DFT results

PBEsol on HSE06 geometries gives a zirconium–fluorine defect pair (Zr_La–F_O) in hexagonal La2O3 (charge -1, spin 1/2, on the O site with 6 La at a mean 2.73 Å, about C1 symmetry, nucleus: La with 7 O at 2.31 to 2.74 Å, 3.85 Å from the atom with the most spin) (remark: the cell is far too small for this state; the isotropic part lacks core polarization) a ¹³⁹La isotropic hyperfine coupling constant of 24.1 MHz and an anisotropic ¹³⁹La hyperfine coupling constant b (A∥ = a + 2b) of -0.39 MHz.